Computed values

Tl2Se5 [I4/m] by DFT-PBEsol (remark: doubtful) → static k value 32.0
BaBiPO6 [P312] by r2SCAN+D3(BJ) → static k value 12.2
ordered Sc0.25Ga0.5Al0.25N [I-4] by DFT-r2SCAN → static k value 10.4
K2ScSbTe4 [P2/m] by DFT-PBEsol (remark: doubtful) → static k value 22.6